Simulation summary

crystal; space group; case; method; remark; result
AgBaBi; #194; -; PET-OMAD-S (machine-learned potential); without LO-TO splitting; top optical phonon 129 cm-1
LaScS2; P4/mmm; -; HSEsol; -; "density of states within about 0.4 eV of the Fermi level 0.485 states/eV per atom; highest zone-centre vibration of the computed cell 345.2 cm⁻¹; energy of mixing from ScS and LaS in the Fm-3m structure 197.2 meV/atom"
AsNY₂; #123; at 5 GPa; LDA; -; calculated band gap 0.00 eV
CuMgPtSc; #99; -; r²SCAN; -; calculated band gap 0.00 eV
Li2AgBiF6; R3; -; PET-MAD-S 1.6+D3(BJ) (machine-learned potential); -; bulk modulus 48 GPa
ZnCdN12; P1; -; SCAN0; -; calculated band gap 5.29 eV
macedonite (O₃PbTi); -; -3.6% uniaxial strain along [100], other dimensions held; r²SCAN; -; "mean distance to the nearest neighbour 1.983 Å; shortest distance from Pb to its first shell of neighbours 2.487 Å; longest distance from Pb to its first shell of neighbours 2.743 Å"
Si6C4SnGe; Cm; -; r²SCAN; -; "density of states within about 0.4 eV of the Fermi level 0.101 states/eV per atom; highest zone-centre vibration of the computed cell 865.3 cm⁻¹; energy of mixing from Si3C2Sn and Si3C2Ge in the P3m1 structure 3.491 meV/atom"